compound; case; functional; remark; smallest Ni-Si interatomic spacing involving the antisite atom [angstrom]; nearest-neighbour Ni-Ni distance of the antisite atom [angstrom]; smallest Ni-N interatomic spacing involving the antisite atom [angstrom]; Bader charge on the Ni antisite atom [e]; Voronoi volume of the Ni antisite [Å^3]
Ni substituting for Si at the coincidence interface of Si-terminated NiSi2(111) with N-terminated TiN(111); most stable site, one antisite atom per 0.88 nm², matched at 7:12 surface cells, rotated by 10.9°, TiN strained by -2.8% and -2.8%; DFT-r2SCAN; an idealized interface, with no sites tried inside the TiN; 2.25; 2.35; 3.10; -0.29; 12.9